At the DFT-PBEsol level, SrPbAsI (Pmm2) (at 1 GPa) shows a cell volume per atom of 42.5 Å³/atom.
At the DFT-PBEsol level, orthorhombic GaAl<sub>2</sub>As<sub>3</sub> (Imm2) (-2.4% axial strain in the [100] direction) shows a unit cell dimension a of 3.929 Å, a unit-cell edge length b of 12.07 Å, a c-axis lattice parameter of 5.744 Å, a calculated density of 4.247 g cm⁻³, a ⟨d<sub>NN</sub>⟩ of 2.445 Å and a distance from gallium to the closest atom in its first coordination shell of 2.449 Å.
At the SevenNet-0 (machine-learned potential) level, orthorhombic Hf<sub>2</sub>TiO<sub>6</sub> (Immm) shows a frequency of the lowest Γ-point optical mode (negative values denote imaginary frequencies) of -87.73 1/cm.
According to DFT-PBE, hexagonal TaP (P-6m2) has a cell volume per atom of 15.9 Å³/atom.
According to DFT-PBEsol, tetragonal RuCoPd<sub>2</sub>Si<sub>8</sub> (P4mm) (+3% biaxial strain parallel to (001)) has a unit cell dimension a of 3.962 Å, a c-axis lattice parameter of 11.33 Å, a calculated density of 5.579 g cm⁻³, a ⟨d<sub>NN</sub>⟩ of 2.398 Å, a distance from silicon to the closest atom in its first coordination shell of 2.310 Å and a longest Si–X distance (X = first-shell neighbor) of 2.811 Å.
According to DFT-PBEsol, orthorhombic Al<sub>5</sub>PAs<sub>2</sub>Sb<sub>2</sub> (Imm2) (remark: doubtful: it includes the strain energy of another functional's geometry) has an E<sub>form</sub> of -0.30 eV atom⁻¹.
According to DFT-PBE, monoclinic SiC (Cm) (+1.6% axial strain in the [010] direction) has a density of states N(E) averaged over approximately E<sub>F</sub> ± 0.2 eV of 0.192 states/eV per atom, a total energy per atom referenced to zero strain of 2.037 meV/atom and a uniaxial normal stress (compression negative) of 3.600 GPa.
According to DFT-PBE, PtNi3SiGe3 (Pm) (-1.6% uniaxial strain along [001]) has a unit cell dimension a of 5.447 Å, a unit-cell edge length b of 3.542 Å, a c-axis lattice parameter of 5.840 Å, a calculated density of 9.097 g cm⁻³, a ⟨d<sub>NN</sub>⟩ of 2.377 Å and a distance from platinum to the closest atom in its first coordination shell of 2.457 Å.